First-principles data

Calculations on a substitutional Cu impurity at the Cd site (site 4 of 5) in Cd5MgTe6 in P3m1 (1 in 15) with PBEsol yield a substitution energy of 1.3 eV.
Calculations on a substitutional Bi impurity at the Pt site in PtCdF6 in R-3 (1 in 4) with PBE yield a substitution energy of -3.0 eV.
With r²SCAN+rVV10, we obtain for a substitutional Bi impurity at the Sn site (site 2 of 2) in Sn3GeO8 in Immm (1 in 6) (remark: doubtful: it includes the strain energy of another functional's geometry) a substitution energy of 3.6 eV.
Calculations on a substitutional Sn impurity at the P site in chalcopyrite ZnGeP2 in I-42d (1 in 16) with PET-MAD-S 1.6+D3(BJ) (machine-learned potential) yield a substitution energy of 1.8 eV.
Calculations on S substituting for C in Ti4InAlC2 in P-6m2 (1 in 8) with PBE (remark: doubtful: it includes the strain energy of another functional's geometry) yield a substitution energy of 0.0 eV.
With LDA, we obtain for Sn substituting for Ga (site 1 of 2) in GaAl2N3 in R3 (1 in 8) (remark: doubtful: it includes the strain energy of another functional's geometry) a substitution energy of 3.5 eV.
Calculations on Ti substituting for Ta in TaRu in R-3m (1 in 16) with MACE-MPA-0 (machine-learned potential) yield a substitution energy of -0.6 eV.
With PBE+D3(BJ), we obtain for Cl substituting for Se in Hf2SeTe3 in P3m1 (1 in 4) a substitution energy of -0.5 eV.